amorphous SiO2 with 4.1 Si-CH3 per nm², O atom (in O4Ru; bonded to Ru, and to C of the surface) of reacted RuO4 (turned into CH3O4Ru (with CH3 from the slab, on Si)), coverage 0.69 per nm² | HSE06 ΔSCF on r2SCAN+rVV10 geometries (remark: its lab check passed, but had no case like this; one small patch, and a learned potential made the glass; other products may be lower; less sure, as electrons probably drifted into a level that the hole pulls down) | O 1s BE (vs. E_vac of the adsorbate-free surface, one-point calibration to experiment): 537.55 eV | O 1s binding energy shift relative to the substrate peak: 0.28 eV
hydroxylated monoclinic HfO2(-111) surface (2.3 terminal OH/nm², 2.3 bridging OH/nm²), O atom (bonded to C, and to Hf of the surface) of intact adsorbed butanal, adsorption density 0.76 nm⁻² | PBEsol ΔSCF on r2SCAN+rVV10 geometries (remark: its lab check passed, but had no case like this; a bond of the surface opens) | O 1s BE (vs. E_vac of the adsorbate-free surface, one-point calibration to experiment): 535.75 eV | O 1s binding energy shift relative to the substrate peak: 0.40 eV
hydroxylated α-Al2O3(0001), with 15.3 bridging OH per nm², surface O atom (bonded to H and 2 Al, and to Zr of the adsorbate; donating 2 H bonds to O; level with the adsorbate-free surface's top heavy atom; one of 3 alike) beside intact adsorbed ZrBr4, coverage 0.73 per nm² | PBEsol ΔSCF on r2SCAN+rVV10 geometries (remark: its lab check passed, but had no case like this) | O 1s BE (vs. E_vac of the adsorbate-free surface, one-point calibration to experiment): 536.04 eV | O 1s binding energy shift relative to the substrate peak: 1.70 eV